First-principles data

1. LuSbTe₃ [#166]: r2SCAN+rVV10 density ρ 6.83 g cm⁻³, formation energy with respect to competing phases 36 meV/atom, cohesive energy Ec 3.78 eV per atom
2. PbMnVO5 [Pbam]: r²SCAN maximum atomic magnetic moment μ_max 3.15 Bohr magnetons, magnetisation μ0M 0.00 T, lowest energy among non-FM spin configurations, referenced to FM -70 meV per magnetic atom
3. TiNb₂Cu [#166]: r²SCAN bulk modulus B0 151 GPa
4. SrCaCuSi [#160]: r2SCAN+rVV10 (remark: the magnetic order is undecided) maximum atomic magnetic moment μ_max 0.04 Bohr magnetons, magnetisation μ0M 0.05 T, modulus of the electron spin polarization P(EF) 19 %
5. In2SnTe3 [P3m1]: r2SCAN+rVV10 density ρ 5.73 g cm⁻³, formation energy with respect to competing phases 31 meV/atom, cohesive energy Ec 3.04 eV per atom
6. AgTe [#225], (100) surface plane: r2SCAN+rVV10 work function Φ 5.02 eV
7. Nb₁₉Ge₅ [#10], (110) surface plane: r²SCAN work function Φ 3.68 eV
8. Zr₄Ni₄GaGe₂As [#121], (213) surface plane, non-spin-polarized: r²SCAN (remark: may be polar) γ_surf 2.20 J/m^2
9. In₂GaAsSe₃ [#156]: r²SCAN calculated Kane energy parameter of the lowest vertical band-to-band transition 0.19 eV
10. TlPbMn₂SeBr₅ [#11]: r2SCAN+U+rVV10 bulk modulus B0 27 GPa
11. Ba₂SiO₄ [#198]: r2SCAN0 calculated minimum direct band gap 6.55 eV, calculated band-gap energy (incl. SOC) 6.51 eV, density ρ 4.59 g cm⁻³, formation energy with respect to competing phases 110 meV/atom; vs measured: Ba2SiO4 (Pnma): density = 5.48 g/cm³ (Eu2+-activated phosphor)
12. Tm5Mg2S8 [I4/mmm]: r²SCAN photon-energy span of the optically clear window above the lowest-lying plasmon mode 1.66 eV, spectral bandwidth of optical hyperbolicity 0.02 eV, chroma C* 36, CIE L* 36, a* 36, CIE b* 3
13. ScAl₅N₅ [#156]: r²SCAN density ρ 3.19 g cm⁻³, cohesive energy Ec 5.62 eV per atom, total DOS at the Fermi energy 0.051 per eV per atom
14. Zn₂SiO₄ [#121]: r²SCAN low-frequency dielectric constant 6.5; vs measured: Zn2SiO4 (willemite, R-3): static permittivity = 6.6 (ceramic, at microwave frequency)
15. Sc₁₈CO₆N₁₁ [#25]: r²SCAN total magnetic moment per atom 0.00 μB/atom
16. AgScP₂S₆ [#163], (0001) surface plane: r2SCAN+rVV10 γ_surf 0.13 J/m^2